Calculated properties

## Sn4Si3Ge (space group P3m1), -1.5% biaxial strain in the (0001) plane
GGA-PBEsol results
strain-induced change in total energy: 5.862 meV atom⁻¹
average of the two in-plane principal stresses (tension taken as positive): -2.229 GPa